Calculated properties

When orthorhombic LiInOTe (Pmm2) ((001)-plane biaxial strain: +0.8%) is calculated with LDA, the N(E) within ~0.2 eV of E$_F$ is 0.232 states/eV per atom and the Fermi-surface average of v$_F$ is 4.467 10⁵ m/s.
When hexagonal Ta$_4$WN$_5$ (P$\bar{6}$m2) (uniaxial [0001] strain of -1%) is calculated with PET-OMat-S (machine-learned potential), the average volume per atom is 11 Å3/atom.
We ran PBEsol on tetragonal TiHfCN (P4/mmm) (uniaxial [001] strain of +0.8%) and found that its average volume per atom is 11 Å3/atom.
We ran r2SCAN on CdSn5S6 (Pm) (+0.75% biaxial strain in the (010) plane) and found that its CBM effective mass is 0.35 m0.
When PtAg2Au3 (P4mm) is calculated with EAM (force field), the lowest Γ-point phonon frequency excluding acoustic modes (imaginary reported as negative) is 38.58 1/cm.
We ran PBE on tetragonal Al$_3$FeCo$_2$Ni$_2$ (I4mm) and found that its net magnetic moment μ is 0.6 Bohr magnetons per atom.
When InGa3Se2S2 (P3m1) is calculated with GW (G₀W₀@PBE), the calculated band gap is 1.8 eV.
We ran PBEsol on hexagonal ZrMoN$_2$ (P$\bar{6}$m2) ((0001)-plane biaxial strain: -0.75%) and found that its ε$_⊥$ (normal to the (0001) plane) is 0.425 %.
We ran PBE on rhombohedral GaAlPSb (R3m) (remark: without LO-TO splitting) and found that its highest-frequency Γ mode without LO–TO splitting is 367 1/cm.
When Li2TaNbO6 (R-3) (+1.2% biaxial strain in the (0001) plane) is calculated with PBEsol, the E$_{strain}$ is 2.009 meV atom⁻¹ and the mean in-plane stress (negative in compression) is 2.867 GPa.
When orthorhombic BaSi$_6$N$_8$ (Imm2) is calculated with PET-MAD-S 1.6 (machine-learned potential), the average volume per atom is 12 Å3/atom.
We ran PBE on ScNi5 (P6/mmm) (+1.2% biaxial strain in the (10-10) plane) and found that its net magnetic moment μ is 0.2 Bohr magnetons per atom.
We ran PBE on CsCl-type tin antimonide and found that its E$_f$ is 0.1 eV atom⁻¹.
We ran PBE on cubic ZnNi$_2$O$_4$ (Fd$\bar{3}$m) ((111)-plane biaxial strain: +3.6%) and found that its net magnetic moment μ is 0.3 Bohr magnetons per atom.
When monoclinic AlB$_5$N$_6$ (Cm) (P = 16 GPa) is calculated with LDA, the average volume per atom is 6 Å3/atom.
When Ga5AlPSb5 (Cm) is calculated with SevenNet-0 (machine-learned potential), the lowest Γ-point phonon frequency excluding acoustic modes (imaginary reported as negative) is 47.66 1/cm.